{"compound": "M-type yttrium orthotantalate", "method": "MACE-MPA-0 (machine-learned potential)", "energy relative to the P2/c structure [meV/atom]": 4.37}
{"compound": "SiSn", "space_group": "Pm-3m", "method": "DFT (PBEsol)", "remark": "doubtful: it includes the strain energy of another functional's geometry", "energy relative to the P2/c structure [meV/atom]": 165.8}
{"compound": "B2 CoFe", "method": "PET-OMat-S (machine-learned potential)", "energy relative to the P2/c structure [meV/atom]": -58.75}
{"compound": "yttrium orthoniobate", "space_group": "P2/c", "system": "Pc starting geometry", "method": "DFT (PBEsol)", "remark": "doubtful: it includes the strain energy of another functional's geometry", "energy relative to the P2/c structure [meV/atom]": -0.01}
{"compound": "ZnSnO3", "space_group": "Pnma", "method": "r2SCAN meta-GGA", "energy relative to the P2/c structure [meV/atom]": -117.7}
{"compound": "ordered Sn0.5Ge0.5", "space_group": "P6_3/mmc", "method": "LDA+SOC", "remark": "doubtful: it includes the strain energy of another functional's geometry", "energy relative to the P2/c structure [meV/atom]": 52.08}
{"compound": "M-type LuTaO4", "space_group": "C2/c", "method": "DFT (PBEsol)", "energy relative to the P2/c structure [meV/atom]": 4.51}